Task: estimate the PBEsol + dilute-defect thermodynamics result for Cu2Al3 (P-3m1) (0.2 at.% Cu-rich) (remark: the same calculation in r2SCAN missed its lab check on diffusion in compounds; a lower path may exist).
Answer: effective activation energy at 300 °C of diffusion by the Cu vacancy, formation plus migration (along c) 2.06 eV, effective activation energy at 300 °C of diffusion by the Al antisite-vacancy pair, formation plus migration (along c) 3.04 eV, effective activation energy at 300 °C of diffusion by the Cu antisite-vacancy pair, formation plus migration (along c) 1.43 eV, effective activation energy at 300 °C of diffusion by the divacancy, formation plus migration (along c) 1.40 eV and effective activation energy at 300 °C of diffusion by the Cu interstitial, formation plus migration (along c) 2.02 eV